compound; case; theory; remark; etch product desorption energy [eV]
HfF4 (100) surface; reaction Hf(acnac)2* + 2 F* → Hf vacancy + HfF2(acnac)2(g) (acnac = 4-iminopent-2-en-2-olate) at a top Hf atom (originally bonded to 6 F), 1.52 nm² cell; rev-vdW-DF2//r2SCAN+rVV10; "not checked against measurements; a state may be metastable"; 2.95
amorphous AlOF; reaction Al(CH3)2* + F* → Al vacancy + AlF(CH3)2(g) at a top Al atom (originally bonded to 4 F and 2 O), in a rebuilt form of the surface, 1.39 nm² cell; RPBE//r2SCAN+rVV10; "not checked against measurements; a state may be metastable; one site of one small amorphous model"; 1.27
5-fold site on the ScF3(100) surface; reaction Sc(HCOO)* + 2 F* → Sc vacancy + ScF2(HCOO)(g) at a top Sc atom (originally bonded to 5 F), 1.62 nm² cell; rev-vdW-DF2//r2SCAN+rVV10; "not checked against measurements; the vacancy's form may be peculiar to r2SCAN+rVV10"; 5.35
LaF3 (0001) surface; reaction LaI* + 2 F* → La vacancy + LaF2I(g) at a top La atom (originally bonded to 9 F), 1.33 nm² cell; rev-vdW-DF2//r2SCAN+rVV10; not checked against measurements; 5.46
β-ZrF4(-111); reaction Zr(CH3)3* + F* → Zr vacancy + ZrF(CH3)3(g) at a top Zr atom (originally bonded to 6 F), 1.80 nm² cell; r2SCAN+rVV10; not checked against measurements; 2.00
GaF3(01-12) at its sixfold site; reaction GaCl* + 2 F* → Ga vacancy + GaF2Cl(g) at a top Ga atom (originally bonded to 6 F), 2.01 nm² cell; rev-vdW-DF2//r2SCAN+rVV10; not checked against measurements; 3.46
MgCl2(10-14); reaction Mg(hfac)* + Cl* → Mg vacancy + MgCl(hfac)(g) at a top Mg atom (originally bonded to 5 Cl), 1.56 nm² cell; ωB97M-V//r2SCAN+rVV10; not checked against measurements; 2.72
YF3 (010) surface; reaction Y(NH3)2* + 3 F* → Y vacancy + YF3(NH3)2(g) at a top Y atom (originally bonded to 8 F), 1.66 nm² cell; RPBE//r2SCAN+rVV10; "not checked against measurements; a state may be metastable"; 1.51